[r2SCAN+U] cobalt iron oxide Co₂FeO₄ (space group #74): rms displacement u_rms of Co along [100] at T = 298 K = 0.060 Å, √⟨u_b²⟩ of Co at 298 K = 0.063 Å, rms displacement of Co along c at 298 K = 0.061 Å, rms displacement u_rms of Fe along [100] at T = 298 K = 0.070 Å, √⟨u_b²⟩ of Fe at 298 K = 0.062 Å, rms displacement of Fe along c at 298 K = 0.067 Å
[r2SCAN+rVV10] Ba₃NbAs₃O (space group #62): rms displacement u_rms of As along [100] at T = 298 K = 0.115 Å, √⟨u_b²⟩ of As at 298 K = 0.115 Å, rms displacement of As along c at 298 K = 0.114 Å, rms displacement u_rms of O along [100] at T = 298 K = 0.094 Å, √⟨u_b²⟩ of O at 298 K = 0.110 Å, rms displacement of O along c at 298 K = 0.112 Å
[DFT (r2SCAN)] barium strontium calcium oxide Ba₂SrCaO₄ (space group #10): rms displacement u_rms of Ca along [100] at T = 298 K = 0.099 Å, √⟨u_b²⟩ of Ca at 298 K = 0.110 Å, rms displacement of Ca along c at 298 K = 0.090 Å, rms displacement u_rms of O along [100] at T = 298 K = 0.104 Å, √⟨u_b²⟩ of O at 298 K = 0.105 Å, rms displacement of O along c at 298 K = 0.104 Å
[r2SCAN+rVV10] sodium zinc bromide Na₂ZnBr₄ (space group #62): rms displacement u_rms of Na along [100] at T = 298 K = 0.194 Å, √⟨u_b²⟩ of Na at 298 K = 0.188 Å, rms displacement of Na along c at 298 K = 0.179 Å, rms displacement u_rms of Zn along [100] at T = 298 K = 0.172 Å, √⟨u_b²⟩ of Zn at 298 K = 0.174 Å, rms displacement of Zn along c at 298 K = 0.138 Å
[r2SCAN+rVV10] 1T-PtSe2 (space group P-3m1): rms displacement of Pt along c at 298 K = 0.092 Å, u_rms of Pt perpendicular to c at 298 K = 0.061 Å, rms displacement of Se along c at 298 K = 0.091 Å, u_rms of Se perpendicular to c at 298 K = 0.075 Å
[r2SCAN+U] Sr2YFe3O8 (space group P4/mmm): rms displacement of Sr along c at 298 K = 0.089 Å, u_rms of Sr perpendicular to c at 298 K = 0.084 Å, rms displacement of Y along c at 298 K = 0.073 Å, u_rms of Y perpendicular to c at 298 K = 0.064 Å, rms displacement of Fe along c at 298 K = 0.070 Å, u_rms of Fe perpendicular to c at 298 K = 0.061 Å
[r2SCAN+rVV10] Ba2ZnS3 (space group Pnma): rms displacement u_rms of S along [100] at T = 298 K = 0.095 Å, √⟨u_b²⟩ of S at 298 K = 0.102 Å, rms displacement of S along c at 298 K = 0.097 Å
[r2SCAN+U] barium iron tin oxide Ba₃Fe₂SnO₉ (space group #164): rms displacement of O along c at 298 K = 0.095 Å, u_rms of O perpendicular to c at 298 K = 0.101 Å